* ZrVSi2 in Pmn21: WC (remark: doubtful: it includes the strain energy of another functional's geometry) formation energy -0.7 eV/atom
* Ga2Al3Sb5 in Cm: vdW-DF-cx (remark: doubtful: it includes the strain energy of another functional's geometry) formation energy -0.1 eV/atom
* BaTe2O6 in Cmcm: r2SCAN+D4 (remark: doubtful: it includes the strain energy of another functional's geometry) formation energy -1.7 eV/atom
* Ga5P4As in I-4: revPBE (remark: doubtful: it includes the strain energy of another functional's geometry) formation energy -0.4 eV/atom